Simulation summary

| Crystal | Case | Method | Remark | Quartet-to-sextet electronic energy change [eV] |
|---|---|---|---|---|
| gaseous Mo(CO)(NH3)⁻ | quartet, anion of: ammine(carbonyl)molybdenum | ωB97M-V//ωB97X-D3(BJ) | spin-contaminated | 0.43 |